DFT results

tantalum carbide in Fm-3m, S interstitial (S_i), S takes a site of C and pushes that atom out, under 1 bar each of H2S and H2, if no compound forms by r2SCAN (remark: not checked against measurements; the small cell strains the interstitial, raising its energy) → log10 of the solubility in S atoms per host atom (100 °C) -98.9, log10 of the solubility in S atoms per host atom (400 °C) -55.7, log10 of the solubility in S atoms per host atom (800 °C) -35.6
platinum dialuminide in Fm-3m, S interstitial (S_i), S takes a site of Pt and pushes that atom out, under 1 bar of S2, if no compound forms by r2SCAN (remark: not checked against measurements; the lowest interstitial has a host atom off its site, which may take a high barrier to reach; in the undisturbed crystal it would dissolve less, bind to vacancies much more strongly and perhaps move faster; beyond the dilute limit, so only a formal value) → log10 of the solubility in S atoms per host atom (100 °C) 6.2, log10 of the solubility in S atoms per host atom (400 °C) 1.7, log10 of the solubility in S atoms per host atom (800 °C) -0.4
Mo2C in Pbcn, interstitial S, S takes a site of C and pushes that atom out, under 1 bar each of H2S and H2, if no compound forms by r2SCAN+rVV10 on rescaled r2SCAN geometries (remark: not checked against measurements; the lowest interstitial has a host atom off its site, which may take a high barrier to reach; in the undisturbed crystal it would dissolve less, bind to vacancies more strongly and perhaps move faster) → log10 of the solubility in S atoms per host atom (100 °C) -43.5, log10 of the solubility in S atoms per host atom (400 °C) -25.3, log10 of the solubility in S atoms per host atom (800 °C) -16.8
titanium monosilicide in Pnma, S interstitial (S_i), under 1 bar of S2, if no compound forms by PBEsol on rescaled r2SCAN geometries (remark: not checked against measurements) → log10 of the solubility in S atoms per host atom (100 °C) -29.7, log10 of the solubility in S atoms per host atom (400 °C) -18.9, log10 of the solubility in S atoms per host atom (800 °C) -13.8
vanadium disilicide in P6222, S interstitial (S_i), under 1 bar each of H2S and H2, if no compound forms by r2SCAN+rVV10 on rescaled r2SCAN geometries (remark: not checked against measurements) → log10 of the solubility in S atoms per host atom (100 °C) -76.0, log10 of the solubility in S atoms per host atom (400 °C) -43.5, log10 of the solubility in S atoms per host atom (800 °C) -28.4
titanium trialuminide in I4/mmm, S interstitial (S_i), under 1 bar of S2, if no compound forms by r2SCAN (remark: not checked against measurements) → log10 of the solubility in S atoms per host atom (100 °C) -24.9, log10 of the solubility in S atoms per host atom (400 °C) -16.2, log10 of the solubility in S atoms per host atom (800 °C) -12.1
aluminum in Fm-3m, S interstitial (S_i), under 1 bar of S2, if no compound forms by RPBE on rescaled r2SCAN geometries (remark: not checked against measurements) → log10 of the solubility in S atoms per host atom (100 °C) -23.6, log10 of the solubility in S atoms per host atom (400 °C) -15.2, log10 of the solubility in S atoms per host atom (800 °C) -11.2
tantalum in Im-3m, S–vacancy complex, vacancies in equilibrium, under 1 bar each of H2S and H2, if no compound forms by r2SCAN (remark: not checked against measurements) → log10 of the solubility in S atoms per host atom (100 °C) -4.8, log10 of the solubility in S atoms per host atom (400 °C) -3.3, log10 of the solubility in S atoms per host atom (800 °C) -2.4